Within r2SCAN+rVV10, the etch step (*O)Si(OH)3 + HF(g) → *OH + SiF(OH)3(g) (HF breaking the last Si-O back bond; once the site has reacted with 2 H2O) on α-cristobalite SiO2(101) with 4.9 single silanols per nm² (1.63 nm² cell) is found to have a highest occupied level of the slab (after the step, with any gaseous product gone, relative to vacuum) of -7.86 eV, a lowest unoccupied level of the slab (after the step, with any gaseous product gone, relative to vacuum) of -1.39 eV and a change in the cell's outward dipole (after the step, with any gaseous product gone, from the surface before the step) of 0.27 e Å.